Compound  Space group  System  Method  Remark  Result
AlN5Sc3Y  #8  +0.5% (010) biaxial strain  PBEsol  doubtful  longest N–neighbour distance in the first coordination sphere 2.429 Å
silica  #180  -2% (11-20) biaxial strain  r2SCAN+D4  -  E(ε) − E(0) 7.910 meV atom⁻¹; mean biaxial stress (tension positive) -4.319 GPa